Within r2SCAN, Hf1 Ta2 W3 [Cmmm] (using the Ta2NbW3 cell parameters) is found to have an electronic density of states near the Fermi level (within about 0.2 eV) of 0.903 states/eV per atom, a free-carrier plasma energy averaged over all directions of 7.274 eV and a product of resistivity and electron mean free path, averaged over directions of 6.245 10⁻¹⁶ Ω m².